DFT results

transition-state theory on rev-vdW-DF2//r2SCAN+rVV10 run on a-HfO2 slab with 6.7 surface OH per nm², reaction C2F3O2* + H2O → CF3COOH + OH* at a full inhibitor layer of CF3COOH (bound by CF3COOH + OH* → C2O2F3* + H2O; 4.2 per nm²), cell footprint 1.19 nm², gas pressure set to 10 Pa (remark: r2SCAN+rVV10 missed its lab check on layers' densities and losses; a higher saddle may lie on the way; one patch of a glass that a learned potential made) finished: E_a(from adsorbed state, 250 °C) in the Arrhenius rate law = 1.51 eV, log10 of the rate constant from the adsorbed state in s⁻¹ at 250 °C = -2.0, log10 of the reverse rate constant in s⁻¹ at 250 °C = 11.6, decadic logarithm of the reaction probability per incident molecule at 250 °C = -9.0
transition-state theory on rev-vdW-DF2//r2SCAN+rVV10 run on Si(100)-(2×1) surface with one OH and one H per dimer and all OH groups aligned on one side of the row, tricarbonyl(2,3-dimethylbutadiene)ruthenium adsorbed, cell footprint 1.18 nm², gas pressure set to 10 Pa (remark: not checked against measurements) finished: log10 of the equilibrium fractional coverage of the molecular (non-dissociated) precursor state at 250 °C, ignoring its reactions = -9.0
transition-state theory on rev-vdW-DF2//r2SCAN+rVV10 run on bare Ru(0001) surface, reaction Ru(tmm)(CO)3 → C7H5O3Ru* + H* (by C-H scission; Ru(tmm)(CO)3 = tricarbonyl(trimethylenemethane)ruthenium) at a full inhibitor layer of benzenethiol (bound by PhSH → C6H5S* + ½ H2; 1.9 per nm²), cell footprint 1.57 nm², gas pressure set to 10 Pa (remark: not checked against measurements; the inhibitors move aside, over an unknown barrier; the top may be a constrained point on the way into the layer; with estimated vibrations) finished: E_a(from adsorbed state, 250 °C) in the Arrhenius rate law = 1.06 eV, log10 of the rate constant from the adsorbed state in s⁻¹ at 250 °C = 2.2, log10 of the reverse rate constant in s⁻¹ at 250 °C = 4.5, decadic logarithm of the reaction probability per incident molecule at 250 °C = -11.5
transition-state theory on ωB97M-V//r2SCAN+rVV10 run on bare amorphous Al2O3, reaction Ru(PhEt)(Et-chd) → Ru(PhEt)* + Et-chd (Ru(PhEt)(Et-chd) = (1-ethyl-1,4-cyclohexadiene)(ethylbenzene)ruthenium), 1.11 nm² cell, gas at 10 Pa (remark: r2SCAN+rVV10 missed its lab check on sticking probabilities; a higher saddle may lie on the way; a lower path may exist; crowded by its periodic images; includes a rearrangement of the surface; one patch of a glass that a learned potential made; the saddle may be that of another motion) finished: E_a(from adsorbed state, 250 °C) in the Arrhenius rate law = 1.87 eV, log10 of the rate constant from the adsorbed state in s⁻¹ at 250 °C = -2.3